With PBE0-D3(BJ), we obtain for gaseous PMe2(iPr) a shortest P-C distance (centre to ligand) of 1.841 Å, a longest P-C distance (centre to ligand) of 1.859 Å, an intrinsic atomic orbital charge on the central P of 0.54 e and a Bader charge on the central P of 1.51 e.